{"formula": "ThB4", "sg": "P4/mbm", "xc": "r²SCAN", "ε_2^inter(3 eV)": 9.6, "ε_2^inter(5 eV)": 10}
{"formula": "ScNb2Ga4", "sg": "I4/mmm", "xc": "r²SCAN", "ε_2^inter(3 eV)": 17, "ε_2^inter(5 eV)": 10}
{"formula": "CaMgAuGa", "sg": "Amm2", "xc": "r²SCAN", "ε_2^inter(0.5 eV)": 67, "ε_2^inter(0.75 eV)": 51, "ε_2^inter(1 eV)": 35, "ε_2^inter(1.25 eV)": 23, "ε_2^inter(1.5 eV)": 17, "ε_2^inter(2 eV)": 17}
{"formula": "Fe4CoAl", "sg": "P4/mmm", "xc": "r²SCAN", "ε_2^inter(0.5 eV)": 70, "ε_2^inter(0.75 eV)": 46, "ε_2^inter(1 eV)": 27, "ε_2^inter(1.25 eV)": 25, "ε_2^inter(1.5 eV)": 24, "ε_2^inter(2 eV)": 18}
{"formula": "WRu2Pt4", "sg": "C2/m", "xc": "r²SCAN", "ε_2^inter(0.5 eV)": 199, "ε_2^inter(0.75 eV)": 119, "ε_2^inter(1 eV)": 78, "ε_2^inter(1.25 eV)": 57, "ε_2^inter(1.5 eV)": 45, "ε_2^inter(2 eV)": 34}
{"formula": "Y2Pt9Sn", "sg": "P4/mmm", "xc": "r²SCAN", "ε_2^inter(0.5 eV)": 43, "ε_2^inter(0.75 eV)": 43, "ε_2^inter(1 eV)": 34, "ε_2^inter(1.25 eV)": 22, "ε_2^inter(1.5 eV)": 22, "ε_2^inter(2 eV)": 30}
{"formula": "Sr2Ag3Ge", "sg": "Pmm2", "xc": "r²SCAN", "ε_2^inter(0.5 eV)": 16, "ε_2^inter(0.75 eV)": 25, "ε_2^inter(1 eV)": 29, "ε_2^inter(1.25 eV)": 18, "ε_2^inter(1.5 eV)": 11, "ε_2^inter(2 eV)": 15}
{"formula": "Dy4BIBr4", "sg": "C2/m", "xc": "r²SCAN+rVV10", "ε_2^inter(0.5 eV)": 7.8, "ε_2^inter(0.75 eV)": 1.8, "ε_2^inter(1 eV)": 0.34, "ε_2^inter(1.25 eV)": 1.1, "ε_2^inter(1.5 eV)": 2.4, "ε_2^inter(2 eV)": 3.9}
{"formula": "CaCu5In2", "sg": "Immm", "xc": "r²SCAN", "ε_2^inter(3 eV)": 7.0, "ε_2^inter(5 eV)": 4.5}
{"formula": "LaPd9Cu3", "sg": "C2/m", "xc": "r²SCAN", "ε_2^inter(3 eV)": 16, "ε_2^inter(5 eV)": 5.7}
{"formula": "Hf3CuC", "sg": "Cmcm", "xc": "r²SCAN", "ε_2^inter(3 eV)": 8.1, "ε_2^inter(5 eV)": 7.8}
{"formula": "Y3Mg3PdCuAu", "sg": "P-6", "xc": "r²SCAN", "ε_2^inter(0.5 eV)": 88, "ε_2^inter(0.75 eV)": 58, "ε_2^inter(1 eV)": 31, "ε_2^inter(1.25 eV)": 22, "ε_2^inter(1.5 eV)": 18, "ε_2^inter(2 eV)": 16}
{"formula": "HfPdZn4", "sg": "P6/mmm", "xc": "r²SCAN", "ε_2^inter(0.5 eV)": 59, "ε_2^inter(0.75 eV)": 67, "ε_2^inter(1 eV)": 40, "ε_2^inter(1.25 eV)": 22, "ε_2^inter(1.5 eV)": 15, "ε_2^inter(2 eV)": 16}
{"formula": "Hf3Zr2In3", "sg": "Pmmm", "xc": "r²SCAN", "ε_2^inter(3 eV)": 14, "ε_2^inter(5 eV)": 10}
{"formula": "Ba3Sn9Bi2", "sg": "Immm", "xc": "r²SCAN", "ε_2^inter(0.5 eV)": 73, "ε_2^inter(0.75 eV)": 48, "ε_2^inter(1 eV)": 40, "ε_2^inter(1.25 eV)": 31, "ε_2^inter(1.5 eV)": 31, "ε_2^inter(2 eV)": 28}
{"formula": "ThNi2H2", "sg": "P6/mmm", "xc": "r²SCAN", "ε_2^inter(3 eV)": 7.9, "ε_2^inter(5 eV)": 8.2}
{"formula": "Mg2AuZn", "sg": "Fm-3m", "xc": "r²SCAN", "ε_2^inter(3 eV)": 2.2, "ε_2^inter(5 eV)": 3.4}
{"formula": "MgGa2", "sg": "Cmmm", "xc": "r²SCAN", "ε_2^inter(3 eV)": 8.7, "ε_2^inter(5 eV)": 1.9}
{"formula": "Ni2AlSi", "sg": "P4/mmm", "xc": "r²SCAN", "ε_2^inter(3 eV)": 11, "ε_2^inter(5 eV)": 7.2}
{"formula": "Y3PdCu2", "sg": "Cmmm", "xc": "r²SCAN", "ε_2^inter(0.5 eV)": 61, "ε_2^inter(0.75 eV)": 36, "ε_2^inter(1 eV)": 23, "ε_2^inter(1.25 eV)": 12, "ε_2^inter(1.5 eV)": 8.3, "ε_2^inter(2 eV)": 7.1}
{"formula": "Y4PNSe2", "sg": "P2/m", "xc": "r²SCAN", "ε_2^inter(0.5 eV)": 22, "ε_2^inter(0.75 eV)": 15, "ε_2^inter(1 eV)": 7.3, "ε_2^inter(1.25 eV)": 7.0, "ε_2^inter(1.5 eV)": 6.6, "ε_2^inter(2 eV)": 3.2}
{"formula": "Ba2Pt6SnB", "sg": "R-3m", "xc": "r²SCAN", "ε_2^inter(0.5 eV)": 51, "ε_2^inter(0.75 eV)": 36, "ε_2^inter(1 eV)": 34, "ε_2^inter(1.25 eV)": 35, "ε_2^inter(1.5 eV)": 28, "ε_2^inter(2 eV)": 18}
{"formula": "Ba2Pd3AgIn4", "sg": "P-4m2", "xc": "r²SCAN", "ε_2^inter(0.5 eV)": 68, "ε_2^inter(0.75 eV)": 39, "ε_2^inter(1 eV)": 30, "ε_2^inter(1.25 eV)": 31, "ε_2^inter(1.5 eV)": 22, "ε_2^inter(2 eV)": 12}
{"formula": "Ca3Pd3TlPb2", "sg": "Amm2", "xc": "r²SCAN", "ε_2^inter(0.5 eV)": 62, "ε_2^inter(0.75 eV)": 48, "ε_2^inter(1 eV)": 36, "ε_2^inter(1.25 eV)": 31, "ε_2^inter(1.5 eV)": 24, "ε_2^inter(2 eV)": 17}